Computed values

Within HSE06+D3, a freestanding sheet of monoclinic HfTiS2Se2 in C2/m (thickness 1 layer) is found to have a mean nearest-neighbour (NN) spacing of 2.490 angstrom, a thickness d from the bottommost to the topmost atom of 3.116 angstrom, an a of 3.582 angstrom and a b-axis lattice constant of 6.196 angstrom.

orthorhombic IrPTe in Pca2_1 was studied in HISS, where its calculated Eg equals 1.72 eV.